Simulation summary

DFT (r2SCAN) predicts that a Ru interstitial (Ruᵢ) in baddeleyite-type HfO₂ (spin magnetic moments of 1 and 0 μB in charge states -1 and -2, respectively) (remark: one charge is never the lowest (negative U); the host also self-traps holes; such barriers missed their lab check, and real ones can be far lower) has a Marcus-theory energy barrier to hole capture, initial charge -2 of 2.37 eV.

hybrid DFT (HSE06) gives the O–H complex (Oᵢ–Hᵢ) in diamond cubic Si (spin magnetic moments of 0 and 1 μB in charge states +1 and 0, respectively) (remark: one charge is never the lowest (negative U); such barriers missed their lab check, and real ones can be far lower) an electron capture barrier from Marcus theory (initial charge state +1) of 0.04 eV.